Simulation summary

FeSnAs (No. 69) was studied in r2SCAN+rVV10, where its largest atomic moment equals 2.61 μB, its magnetisation equals 0.00 T, its size of the spin polarisation at Fermi level equals 0.00 % and its lead of parallel spins over the best other order equals -25 meV per magnetic atom.
Within r2SCAN+U, Na2AgCoF7 (No. 15) is found to have a largest atomic moment of 3.09 μB, a magnetisation of 0.00 T and a lead of parallel spins over the best other order of -38.6 meV per magnetic atom.